First-principles data

Formula & Symmetry & System & Method & Remark & Result & experiment \\
\hline
WSiC2 & R3m & - & GGA-PBEsol & - & electronic DOS in a window of about ±0.4 eV centered on the Fermi energy 0.418 states/eV per atom & - \\
Zr$_{5}$Si$_{3}$N & P$\bar{3}$1m & neutral N monovacancy, 54-atom cell & GGA-PBEsol & - & electronic DOS in a window of about ±0.4 eV centered on the Fermi energy 0.475 states/eV per atom & - \\
ordered LaPd$_{2}$Ga$_{0.5}$Al$_{1.5}$ & C222 & - & MS1 & - & electronic DOS in a window of about ±0.4 eV centered on the Fermi energy 0.640 states/eV per atom & - \\
CsCdBiBr$_{6}$ & P312 & (11$\bar{2}$0)-oriented surface, 14.5 Å film & GGA-PBEsol & - & specific surface energy 0.13 J m⁻² & - \\
Ta$_{2}$Mo$_{5}$ & R$\bar{3}$m & (10$\bar{1}$1)-oriented surface, 7.6 Å film & r2SCAN+SOC & - & workfunction 3.98 eV & - \\
ordered LiBaP$_{0.5}$Sb$_{0.5}$ & P$\bar{6}$m2 & (11$\bar{2}$0)-oriented surface, 7.0 Å film & DFT-LDA & - & electron affinity (EA) 2.66 eV & - \\
ZnN$_{6}$ & C2 & Cl substitutional on Zn, 25% Cl & r²SCAN & doubtful: a label or description may not fit the structure that was computed & ⟨d$_{NN}$⟩ (dopant site, 4-fold coordination) 2.351 Å & - \\
ScAl2B3N6 & Cm & Ge substituting for Al (site 2 of 2), 1 in 6 & HSE & - & calculated largest energy gap near the Fermi level 2.782 eV; calculated energy gap between occupied and unoccupied states 1.223 eV; total spin moment m$_{s}$ of the cell 1 μ_B; largest atomic spin magnetic moment 0.186 μ_B & - \\
PtBr$_{3}$ & C2/c & - & MS0 & doubtful: it includes the strain energy of another functional's geometry & ΔH$_{f}$ -0.32 eV/atom & PtBr3 (R-3): formation enthalpy = -120.9 kJ/mol (298 K) \\
Ca2RhN2 & I4/mmm & neutral Ca-on-Rh antisite, 25-atom cell & r²SCAN & - & mean outward relaxation of the nearest neighbours around the defect 0.322 Å; maximum atomic displacement in the host lattice 0.322 Å & - \\
HfAg$_{3}$ & P4/nmm & (100)-oriented surface, 6.4 Å film & r²SCAN & - & workfunction 3.69 eV & - \\
Hf2S3Se & Pm & sheet, 4 layers & HISS+SOC & doubtful & electron affinity (EA) 5.04 eV & - \\
stannite-type CuZn$_{2}$InS$_{4}$ & - & - & LDA (VWN) & - & calculated largest energy gap near the Fermi level 0.651 eV; calculated energy gap between occupied and unoccupied states 0.651 eV & - \\
AgHg2AlS4 & I-42m & In substituting for Hg, 1 in 8 & r2SCAN+rVV10 & - & energy of substitution -0.34 eV & - \\
Pd2Au3Sn2 & C2/m & (100) surface, 9.2 Å film & DFT-LDA & - & workfunction 4.77 eV & - \\
BaGa$_{2}$Si$_{2}$ & Cmcm & (100)-oriented surface, 8.5 Å film & r²SCAN & - & ⟨d$_{NN}$⟩ 2.603 Å; distance between the top and bottom atomic planes of the slab 6.725 Å; closest atom–atom distance 2.371 Å & - \\